{"formula": "Ti-Ir compound Ti2Ir", "sg": "Fd-3m", "case": "+2.4% (111) biaxial strain", "xc": "r2SCAN", "electronic density of states near the Fermi level (within about 0.4 eV) [states/eV per atom]": 1.083, "E(ε) − E(0) [meV/atom]": 11.08, "average in-plane stress (tensile positive) [GPa]": 4.625}
{"formula": "dimagnesium carbide (Mg2C)", "sg": "Fm-3m", "case": "uniaxial ε_[111] = +2%, ε_⊥ = 0", "xc": "HSE06", "mean distance to the closest neighbouring atom [Å]": 2.348, "shortest bond length from C to its first coordination sphere [Å]": 2.348, "distance from C to its farthest first-shell neighbor [Å]": 2.393}
{"formula": "vanadium dioxide (VO2)", "sg": "Fm-3m", "case": "fixed WO2 cell", "xc": "LDA+U", "net spin moment [Bohr magnetons per atom]": 0.35}
{"formula": "CuZnS2O8", "sg": "C2/m", "case": "+1.5% biaxial strain in the (001) plane", "xc": "HISS", "net spin moment [Bohr magnetons per atom]": 0.08}